DFT results

r²SCAN+rVV10 and r²SCAN run on rhombohedral magnesium gallium selenide (MgGa₂Se₄) (space group #166) finished: wavenumber of the most intense infrared band = 194 cm^-1, intensity of the strongest IR band = 662 km/mol, total IR intensity = 1631 km/mol, maximum polar-mode LO frequency ω_LO = 338 cm^-1
r²SCAN+rVV10 and r²SCAN run on α-SnS (space group #62) finished: wavenumber of the most intense infrared band = 169 cm^-1, intensity of the strongest IR band = 537 km/mol, total IR intensity = 1448 km/mol, maximum polar-mode LO frequency ω_LO = 287 cm^-1
r2SCAN run on BeSnAsP (space group I212121) finished: wavenumber of the most intense infrared band = 542 cm^-1, intensity of the strongest IR band = 323 km/mol, total IR intensity = 1118 km/mol, maximum polar-mode LO frequency ω_LO = 560 cm^-1
r2SCAN run on monoclinic barium niobium nitride (Ba₂NbN₃) (space group #15) finished: wavenumber of the most intense infrared band = 678 cm^-1, intensity of the strongest IR band = 1992 km/mol, total IR intensity = 7784 km/mol, maximum polar-mode LO frequency ω_LO = 900 cm^-1
r²SCAN+U and HSE06 run on orthorhombic manganese aluminum tungsten oxide (MnAl₂WO₈) (space group #65) finished: wavenumber of the most intense infrared band = 574 cm^-1, intensity of the strongest IR band = 3707 km/mol, total IR intensity = 16011 km/mol, maximum polar-mode LO frequency ω_LO = 892 cm^-1
PBEsol+U run on monoclinic strontium lanthanum iridium oxide (SrLa₂IrO₆) (space group #14) finished: wavenumber of the most intense infrared band = 353 cm^-1, intensity of the strongest IR band = 1111 km/mol, total IR intensity = 8615 km/mol, maximum polar-mode LO frequency ω_LO = 631 cm^-1
r²SCAN+rVV10 and r²SCAN run on monoclinic yttrium aluminum selenide (YAlSe₃) (space group #6) finished: wavenumber of the most intense infrared band = 170 cm^-1, intensity of the strongest IR band = 352 km/mol, total IR intensity = 1535 km/mol, maximum polar-mode LO frequency ω_LO = 426 cm^-1
r²SCAN+rVV10 and r²SCAN run on Mg3ZnSe4 (space group P-43m) finished: wavenumber of the most intense infrared band = 279 cm^-1, intensity of the strongest IR band = 1368 km/mol, total IR intensity = 2056 km/mol, maximum polar-mode LO frequency ω_LO = 343 cm^-1
r2SCAN run on sodalite-type Li₄Al₃Si₃O₁₂Cl finished: wavenumber of the most intense infrared band = 941 cm^-1, intensity of the strongest IR band = 4932 km/mol, total IR intensity = 13564 km/mol, maximum polar-mode LO frequency ω_LO = 1051 cm^-1
r²SCAN+U and HSE06 run on monoclinic magnesium cobalt vanadium oxide (MgCo₂V₂O₈) (space group #12) finished: wavenumber of the most intense infrared band = 670 cm^-1, intensity of the strongest IR band = 2540 km/mol, total IR intensity = 9970 km/mol, maximum polar-mode LO frequency ω_LO = 922 cm^-1
r²SCAN+rVV10 and r²SCAN run on InSbS4 (space group P2/m) finished: wavenumber of the most intense infrared band = 193 cm^-1, intensity of the strongest IR band = 1150 km/mol, total IR intensity = 2309 km/mol, maximum polar-mode LO frequency ω_LO = 353 cm^-1
r2SCAN run on orthorhombic Cu₂CdGeSe₂S₂ (space group #42) finished: wavenumber of the most intense infrared band = 338 cm^-1, intensity of the strongest IR band = 328 km/mol, total IR intensity = 1497 km/mol, maximum polar-mode LO frequency ω_LO = 356 cm^-1
r²SCAN+rVV10 and r²SCAN run on tetragonal beryllium cadmium tin arsenide (BeCdSn₂As₄) (space group #82) finished: wavenumber of the most intense infrared band = 443 cm^-1, intensity of the strongest IR band = 667 km/mol, total IR intensity = 1708 km/mol, maximum polar-mode LO frequency ω_LO = 488 cm^-1
r²SCAN and HSE06 run on AgCuScF6 (space group C2/c) finished: wavenumber of the most intense infrared band = 402 cm^-1, intensity of the strongest IR band = 540 km/mol, total IR intensity = 2499 km/mol, maximum polar-mode LO frequency ω_LO = 599 cm^-1
r²SCAN+U and HSE06 run on Na2CoCl4 (space group Pnma) finished: wavenumber of the most intense infrared band = 291 cm^-1, intensity of the strongest IR band = 114 km/mol, total IR intensity = 816 km/mol, maximum polar-mode LO frequency ω_LO = 343 cm^-1
r2SCAN run on cubic ZrGeF₆ (space group #225) finished: wavenumber of the most intense infrared band = 386 cm^-1, intensity of the strongest IR band = 3060 km/mol, total IR intensity = 5213 km/mol, maximum polar-mode LO frequency ω_LO = 589 cm^-1
r²SCAN+U and HSE06 run on trigonal copper iron chromium oxide (Cu₂FeCrO₄) (space group #164) finished: wavenumber of the most intense infrared band = 488 cm^-1, intensity of the strongest IR band = 1888 km/mol, total IR intensity = 4736 km/mol, maximum polar-mode LO frequency ω_LO = 750 cm^-1
r²SCAN+rVV10 and r²SCAN run on orthorhombic magnesium cadmium telluride (MgCdTe₂) (space group #26) finished: wavenumber of the most intense infrared band = 245 cm^-1, intensity of the strongest IR band = 166 km/mol, total IR intensity = 759 km/mol, maximum polar-mode LO frequency ω_LO = 280 cm^-1
r2SCAN run on monoclinic GeSiON₂ (space group #4) finished: wavenumber of the most intense infrared band = 871 cm^-1, intensity of the strongest IR band = 1257 km/mol, total IR intensity = 5096 km/mol, maximum polar-mode LO frequency ω_LO = 1120 cm^-1
r²SCAN+rVV10 and PBEsol+U run on olivine-type Mn₂SnSe₄ finished: wavenumber of the most intense infrared band = 150 cm^-1, intensity of the strongest IR band = 293 km/mol, total IR intensity = 1652 km/mol, maximum polar-mode LO frequency ω_LO = 269 cm^-1
r²SCAN+rVV10 and HSE06 run on monoclinic MnP₂S₆ (space group #5) finished: wavenumber of the most intense infrared band = 570 cm^-1, intensity of the strongest IR band = 662 km/mol, total IR intensity = 3002 km/mol, maximum polar-mode LO frequency ω_LO = 593 cm^-1
r2SCAN run on trigonal barium magnesium molybdenum oxide (BaMgMo₂O₈) (space group #164) finished: wavenumber of the most intense infrared band = 860 cm^-1, intensity of the strongest IR band = 4046 km/mol, total IR intensity = 7285 km/mol, maximum polar-mode LO frequency ω_LO = 964 cm^-1
r²SCAN+U+rVV10 and HSE06 run on triclinic V₂Te₂O₇F₂ (space group #2) finished: wavenumber of the most intense infrared band = 601 cm^-1, intensity of the strongest IR band = 1527 km/mol, total IR intensity = 10930 km/mol, maximum polar-mode LO frequency ω_LO = 1028 cm^-1
r²SCAN+U and HSE06 run on rhombohedral nickel palladium fluoride (NiPdF₆) (space group #148) finished: wavenumber of the most intense infrared band = 577 cm^-1, intensity of the strongest IR band = 999 km/mol, total IR intensity = 1920 km/mol, maximum polar-mode LO frequency ω_LO = 652 cm^-1
r²SCAN+rVV10 and r²SCAN run on Bi2SnTe4 (space group R-3m) finished: wavenumber of the most intense infrared band = 60 cm^-1, intensity of the strongest IR band = 2194 km/mol, total IR intensity = 4591 km/mol, maximum polar-mode LO frequency ω_LO = 142 cm^-1
r2SCAN run on Li2S (space group Pnma) finished: wavenumber of the most intense infrared band = 206 cm^-1, intensity of the strongest IR band = 333 km/mol, total IR intensity = 1311 km/mol, maximum polar-mode LO frequency ω_LO = 499 cm^-1
r²SCAN+U and HSE06 run on triclinic calcium manganese chromium oxide (Ca₂MnCrO₆) (space group #2) finished: wavenumber of the most intense infrared band = 272 cm^-1, intensity of the strongest IR band = 2613 km/mol, total IR intensity = 18930 km/mol, maximum polar-mode LO frequency ω_LO = 804 cm^-1
r2SCAN run on rhombohedral Bi₃O₃(AsO₄) (space group #160) finished: wavenumber of the most intense infrared band = 598 cm^-1, intensity of the strongest IR band = 2507 km/mol, total IR intensity = 10463 km/mol, maximum polar-mode LO frequency ω_LO = 791 cm^-1
r²SCAN+rVV10 and r²SCAN run on orthorhombic ZrOF₂ (space group #29) finished: wavenumber of the most intense infrared band = 238 cm^-1, intensity of the strongest IR band = 370 km/mol, total IR intensity = 2472 km/mol, maximum polar-mode LO frequency ω_LO = 802 cm^-1
r2SCAN run on tetragonal potassium magnesium hydride (K₂MgH₄) (space group #139) finished: wavenumber of the most intense infrared band = 585 cm^-1, intensity of the strongest IR band = 5474 km/mol, total IR intensity = 10896 km/mol, maximum polar-mode LO frequency ω_LO = 1249 cm^-1
r2SCAN run on pyrargyrite Ag₃SbS₃ finished: wavenumber of the most intense infrared band = 243 cm^-1, intensity of the strongest IR band = 416 km/mol, total IR intensity = 1290 km/mol, maximum polar-mode LO frequency ω_LO = 330 cm^-1
r²SCAN+U and HSE06 run on triclinic Fe₂P₂O₇ (space group #2) finished: wavenumber of the most intense infrared band = 1073 cm^-1, intensity of the strongest IR band = 2196 km/mol, total IR intensity = 8870 km/mol, maximum polar-mode LO frequency ω_LO = 1220 cm^-1